{"formula": "Gd-doped monoclinic HfO2 (P21/c) with Gd on 12.5% of cation sites and charge-compensating vacancies on 3.12% of O sites", "case": "polar-phase (001) in-plane lattice, ε∥ = 0%, this phase in its lowest-energy epitaxial orientation, single quasirandom Hf28Gd4O62 supercell", "xc": "r²SCAN+rVV10", "remark": "not checked against measurements", "⟨ε^S⟩, static relative permittivity": 17.2, "out-of-plane static permittivity at fixed strain, long axis along the film normal and twofold axis in plane": 15.1, "average ion-clamped dielectric constant ε∞": 4.50, "smallest principal component of the clamped static dielectric tensor": 14.8, "intermediate principal value of the clamped static dielectric tensor": 18.1, "maximum principal value of the clamped static dielectric tensor (constant strain)": 18.7}
{"formula": "layered perovskite Sr3Ti2O7 (Ruddlesden-Popper) with 1 La in place of Sr and 1 Sc in place of Ti for every 2 formula units", "case": "lowest arrangement found, stress-free, space group P1, the ideal Ruddlesden-Popper cell's axes a ≤ b, single domain at 0 K and fixed strain", "xc": "PBEsol", "remark": "the same calculation in r2SCAN+rVV10 missed its lab check; the cell is polar, so this may be a frozen ferroelectric's response", "mean zero-frequency dielectric permittivity ε(0)": 59.8, "static dielectric constant ε0 in the a direction": 98.1, "total (electronic + ionic) dielectric constant along b": 56.2, "total (ionic + electronic) dielectric constant in the c direction": 25.0}
{"formula": "polar orthorhombic (Pca21) Hf0.5Zr0.5O2 with Sr on 3.12% of the cation sites and compensating vacancies on 1.56% of the O sites", "case": "(111) film at +2% biaxial strain, one quasi-random Zr16Hf15SrO63 cell", "xc": "r²SCAN+rVV10", "remark": "not checked against measurements", "⟨ε^S⟩, static relative permittivity": 25.6, "static dielectric constant perpendicular to the film plane at constant strain": 24.4, "average ion-clamped dielectric constant ε∞": 4.83, "static dielectric constant along the long a axis at fixed strain": 21.7, "ε22^S (static)": 27.1, "static k value along the polar c axis at fixed strain": 28.2}
{"formula": "monoclinic ZrO2, space group P21/c", "case": "polar-phase (111) in-plane lattice, ε∥ = +3%, this phase in its lowest-energy epitaxial orientation", "xc": "r2SCAN", "remark": "not checked against measurements", "⟨ε^S⟩, static relative permittivity": 22.0, "strain-clamped static relative permittivity normal to the film, long axis at about 55° and twofold axis at about 55° to the normal, which lies in the obtuse angle": 22.1, "average ion-clamped dielectric constant ε∞": 4.99, "smallest principal component of the clamped static dielectric tensor": 17.7, "intermediate principal value of the clamped static dielectric tensor": 23.1, "maximum principal value of the clamped static dielectric tensor (constant strain)": 25.0}
{"formula": "monoclinic (P21/c) HfO2 with La on 6.25% of the cation sites, Al on 6.25% of the cation sites and compensating vacancies on 3.12% of the O sites", "case": "stress-free, one quasi-random Hf28La2Al2O62 cell", "xc": "r2SCAN", "remark": "linear only in small fields", "⟨ε^S⟩, static relative permittivity": 20.1, "smallest principal component of the clamped static dielectric tensor": 17.1, "intermediate principal value of the clamped static dielectric tensor": 19.3, "maximum principal value of the clamped static dielectric tensor (constant strain)": 24.0}
{"formula": "tetragonal P42/nmc phase of Hf0.5Zr0.5O2 with Al on 6.25% of the cation sublattice, 1.56% of O sites vacant for charge compensation and a further 3.12% vacant without compensation", "case": "0 GPa, Hf15Zr15Al2O61 quasirandom supercell, single configuration", "xc": "r²SCAN+rVV10", "remark": "this method missed its lab check; the cell is held, and may deform if free; functionals disagree widely", "⟨ε^S⟩, static relative permittivity": 64.7, "smallest principal component of the clamped static dielectric tensor": 18.9, "intermediate principal value of the clamped static dielectric tensor": 61.7, "maximum principal value of the clamped static dielectric tensor (constant strain)": 113.7}
{"formula": "rutile TiO2 with 4 F for O and 1 Ti vacancy in 8 formula units", "case": "lowest arrangement found, stress-free, space group C2/m, the ideal rutile cell's axes a ≤ b, single domain at 0 K and fixed strain", "xc": "r²SCAN+rVV10 with PBEsol's Born charges and ε∞", "remark": "this method missed its lab check; undoped rutile TiO2 comes out much too soft", "mean zero-frequency dielectric permittivity ε(0)": 75.2, "static dielectric constant ε0 in the a direction": 84.2, "total (electronic + ionic) dielectric constant along b": 84.2, "total (ionic + electronic) dielectric constant in the c direction": 57.2}
{"formula": "Nb,N-codoped t-Hf0.5Zr0.5O2 (P42/nmc) with 6.25% Nb on the cation sublattice and 3.12% N on the anion sublattice", "case": "0 GPa, Hf15Zr15Nb2O62N2 quasirandom supercell, single configuration", "xc": "LDA", "remark": "the same calculation in r2SCAN+rVV10 missed its lab check; functionals disagree widely", "⟨ε^S⟩, static relative permittivity": 47.6, "smallest principal component of the clamped static dielectric tensor": 19.8, "intermediate principal value of the clamped static dielectric tensor": 58.4, "maximum principal value of the clamped static dielectric tensor (constant strain)": 64.4}
{"formula": "P42/nmc-phase ZrO2 whose cation sites are 3.12% Mg and whose O sites are 1.56% vacant, the vacancies compensating the dopant", "case": "polar-phase (111) in-plane lattice, ε∥ = +3%, this phase in its lowest-energy epitaxial orientation, single quasirandom Zr31MgO63 supercell", "xc": "LDA", "remark": "the same calculation in r2SCAN+rVV10 missed its lab check; the tetragonal cell is distorted, and is tetragonal only on average", "⟨ε^S⟩, static relative permittivity": 30.5, "zero-frequency out-of-plane permittivity, strain-clamped, with the fourfold axis roughly 55° from the film normal": 24.1, "smallest principal component of the clamped static dielectric tensor": 21.1, "intermediate principal value of the clamped static dielectric tensor": 29.2, "maximum principal value of the clamped static dielectric tensor (constant strain)": 41.2}
{"formula": "rutile TiO2 with 1 Ti replaced by Sn in a supercell of 8 formula units", "case": "(101)-oriented film fully strained on IrO2, P-1 symmetry, axes of the ideal rutile cell, monodomain at 0 K and fixed strain", "xc": "r²SCAN+rVV10 with PBEsol's Born charges and ε∞", "remark": "this method missed its lab check; a very soft mode makes the permittivity uncertain normal to the film; for one orientation of the dopants; undoped rutile TiO2 comes out much too soft", "mean zero-frequency dielectric permittivity ε(0)": 790, "static dielectric constant perpendicular to the film": 940, "static dielectric constant ε0 in the a direction": 1360, "total (electronic + ionic) dielectric constant along b": 720, "total (ionic + electronic) dielectric constant in the c direction": 295}
{"formula": "oxygen-deficient Al-doped rutile TiO2 (2 Ti-site Al and 1 O vacancy in 16 f.u.)", "case": "energetically most favorable arrangement found, (110) epilayer strained to match IrO2, Cm space group, axes of the rutile parent cell with a ≤ b, single-domain fixed-cell response at 0 K", "xc": "PBEsol", "remark": "the same calculation in r2SCAN+rVV10 missed its lab check; the rutile cell can't hold a distortion that may lower it; for one orientation of the dopants; the cell is polar, so this may be a frozen ferroelectric's response; undoped rutile TiO2 comes out much too soft", "mean zero-frequency dielectric permittivity ε(0)": 63.8, "static dielectric constant perpendicular to the film": 49.1, "static dielectric constant ε0 in the a direction": 61.7, "total (electronic + ionic) dielectric constant along b": 61.7, "total (ionic + electronic) dielectric constant in the c direction": 67.9}
{"formula": "tetragonal (P42/nmc) Hf0.5Zr0.5O2 with Sr on 6.25% of the cation sites and compensating vacancies on 3.12% of the O sites", "case": "clamped to the polar phase's (111) plane at -2% biaxial strain, in its own lowest orientation, one quasi-random Hf15Zr15Sr2O62 cell", "xc": "r²SCAN+rVV10", "remark": "this method missed its lab check; the tetragonal cell is distorted, and is tetragonal only on average", "⟨ε^S⟩, static relative permittivity": 28.1, "zero-frequency out-of-plane permittivity, strain-clamped, with the fourfold axis roughly 55° from the film normal": 31.9, "smallest principal component of the clamped static dielectric tensor": 25.4, "intermediate principal value of the clamped static dielectric tensor": 26.3, "maximum principal value of the clamped static dielectric tensor (constant strain)": 32.5}
{"formula": "tetragonal (P42/nmc) HfO2 with Y on 6.25% of the cation sites, compensating vacancies on 1.56% of the O sites and uncompensated vacancies on 3.12% of the O sites", "case": "stress-free, one quasi-random Hf30Y2O61 cell", "xc": "r²SCAN+rVV10", "remark": "this method missed its lab check; the cell is held, and may deform if free; functionals disagree widely", "⟨ε^S⟩, static relative permittivity": 40.5, "smallest principal component of the clamped static dielectric tensor": 20.8, "intermediate principal value of the clamped static dielectric tensor": 45.9, "maximum principal value of the clamped static dielectric tensor (constant strain)": 54.9}
{"formula": "polar Pca2₁ Hf0.5Zr0.5O2 with cation-site fractions of 6.25% Sc and 3.12% W", "case": "0 GPa, Zr15Hf14Sc2WO64 quasirandom supercell, single configuration", "xc": "LDA", "⟨ε^S⟩, static relative permittivity": 23.4, "static dielectric constant along the long a axis at fixed strain": 20.6, "ε22^S (static)": 25.7, "static k value along the polar c axis at fixed strain": 23.8}
{"formula": "monoclinic P21/c polymorph of HfO2 doped with aluminum (12.5% of metal sites, each cation plane normal to the polar phase's b axis filled before the adjacent one is started) and compensated by oxygen vacancies (3.12% of oxygen sites)", "case": "supercell of Hf28Al4O62, σij = 0 for all components", "xc": "PBEsol", "⟨ε^S⟩, static relative permittivity": 17.3, "smallest principal component of the clamped static dielectric tensor": 15.0, "intermediate principal value of the clamped static dielectric tensor": 17.9, "maximum principal value of the clamped static dielectric tensor (constant strain)": 19.0}
{"formula": "monoclinic (P21/c) HfO2 with Ta on 12.5% of cation sites and N on 6.25% of anion sites", "case": "0 GPa, Hf28Ta4O60N4 quasirandom supercell, single configuration", "xc": "HSE06", "⟨ε^S⟩, static relative permittivity": 18.4, "smallest principal component of the clamped static dielectric tensor": 15.2, "intermediate principal value of the clamped static dielectric tensor": 19.7, "maximum principal value of the clamped static dielectric tensor (constant strain)": 20.4}